Computed values

Within DFT-r2SCAN, C2LiLuN4 (Pbcn) is found to have a nearest neighbours (C–N) of 1.21 Å, a nearest neighbours (Li–N) of 2.20 Å and a nearest neighbours (Lu–N) of 2.26 Å.